Q: What does r2SCAN+rVV10 give for cubic ZrOSe [No. 198]?
A: The net moment is 0.0 μB per atom.

Q: What does r²SCAN give for the (100) facet of triclinic La₈PdTa₆MoO₃₂ [No. 1]?
A: The surface energy is 1.1 J/m².

Q: What does r²SCAN give for the (010) facet of monoclinic magnesium titanate [No. 14]?
A: The surface energy is 1.2 J/m².

Task: estimate the r²SCAN result for rhombohedral ScNbFeAl₃ [No. 166].
Answer: energy above competing phases 18 meV/atom and states at Fermi level 0.46 per eV per atom

Q: What does r²SCAN give for the (10-11) facet of hexagonal V₃GaC₂ [No. 194]?
A: The surface energy is 2.2 J/m².

Task: estimate the r²SCAN result for cubic Li₂Fe₃Ir₈Al₃ [No. 221].
Answer: shear modulus 126 GPa and Young's modulus 320 GPa

Q: What does r²SCAN give for tetragonal Ta₂WCo₂Au₂ [No. 139]?
A: The density is 16.34 g/cm³, the energy above competing phases is 91 meV/atom, the cohesive energy is 5.77 eV/atom and the states at Fermi level is 0.59 per eV per atom.

Q: What does r²SCAN give for orthorhombic Sc₂Si [No. 62]?
A: The density is 3.33 g/cm³, the energy above competing phases is 67 meV/atom, the cohesive energy is 4.89 eV/atom and the states at Fermi level is 0.39 per eV per atom.

Task: estimate the r2SCAN+rVV10 result for Hg6SiAs2S2F6 [R3m].
Answer: energy of formation -1.5 eV per atom

Q: What does r2SCAN+rVV10 give for the (110) facet of monoclinic Ba₂SnS₄ [No. 14]?
A: The surface energy is 0.4 J/m².

Q: What does r2SCAN+rVV10 give for monoclinic EuSb₁₁As₁₂Te₃₅I [No. 8]?
A: The shear modulus is 15 GPa and the Young's modulus is 38 GPa.

Q: What does r2SCAN+rVV10 give for W3Te2Se4 [C2/m]?
A: The energy of formation is -0.4 eV per atom.

Q: What does r²SCAN give for Cs2Rb2BaSrTh2O8 [Pma2]?
A: The shear modulus is 29 GPa and the Young's modulus is 74 GPa.

Q: What does r2SCAN+rVV10 give for rhombohedral FeZr₆Br₁₂ [No. 148] (remark: the magnetic order is undecided)?
A: The largest atomic moment is 0.77 μB, the magnetisation is 0.04 T, the size of the spin polarisation at Fermi level is 73 % and the lead of parallel spins over the best other order is 3 meV per magnetic atom.

Task: estimate the a fit to the RPA's screening (on r2SCAN's bands) result for orthorhombic Ac₃AlTe₆ [No. 18].
Answer: inverse range of the screening 1.19 Å⁻¹

Task: estimate the r²SCAN result for the (0001) facet of rhombohedral Nb₂Ru₃Ge₂ [No. 160] (remark: may be polar).
Answer: surface energy 1.8 J/m²